Calculated properties

paraelectric hexagonal YMnO3(10-11) surface (space group P63/mmc, No. 194), terminated by a half layer of Y, with 2 O beneath / r²SCAN+U / vertical relaxation of surface yttrium (negative towards the centre of the slab): -0.30 Å
cubic BaHg(110) surface (space group Pm-3m, No. 221), BaHg-terminated, with BaHg beneath / DFT-r2SCAN / vertical relaxation of surface barium (negative towards the centre of the slab): 0.03 Å / vertical relaxation of surface mercury (negative towards the centre of the slab): -0.24 Å
TiGeTe6 (space group C2/m), (20-1) surface, ending in Te over Te and Te / r²SCAN+rVV10 / vertical relaxation of surface tellurium (negative towards the centre of the slab): 0.03 Å
MoRuP (space group Pnma), (100) surface, ending in P over Ru / DFT-r2SCAN / vertical relaxation of surface phosphorus (negative towards the centre of the slab): -0.36 Å
orthorhombic Ba4B2ON4(310) surface (space group Cmce, No. 64), N-terminated, with Ba beneath / DFT-r2SCAN / vertical relaxation of surface nitrogen (negative towards the centre of the slab): -1.17 Å
BaY2ZnO5 (space group Pnma), (001) surface, ending in BaO over Y / DFT-r2SCAN / vertical relaxation of surface barium (negative towards the centre of the slab): -0.07 Å / vertical relaxation of surface oxygen (negative towards the centre of the slab): -0.04 Å
orthorhombic ZrMnP(001) surface (space group Pnma, No. 62), Mn-terminated, with P beneath / DFT-r2SCAN / vertical relaxation of surface manganese (negative towards the centre of the slab): 0.14 Å
tetragonal TiRhPtIn(112) surface (space group I-4m2, No. 119), TiRhPtIn-terminated, with TiRhPtIn beneath / DFT-r2SCAN / vertical relaxation of surface indium (negative towards the centre of the slab): 0.36 Å / vertical relaxation of surface platinum (negative towards the centre of the slab): -0.07 Å / vertical relaxation of surface rhodium (negative towards the centre of the slab): -0.15 Å / vertical relaxation of surface titanium (negative towards the centre of the slab): -0.20 Å